Simulation summary

r2SCAN+rVV10 gives a shorted capacitor of tetragonal (P4mm) BaTiO3 (001) between Ru(0001) electrodes (11 cation planes thick, ending in BaO, hcp Ru strained to fit the film, single domain, at the interface that the polarization points toward) (remark: not checked against measurements; an interface reacted) an areal density of contacts from the film's Ba to the electrode's Ru of 23.3 per nm², a shortest length of contacts from the film's Ba to the electrode's Ru of 3.48 Å and a mean length of contacts from the film's Ba to the electrode's Ru of 3.92 Å.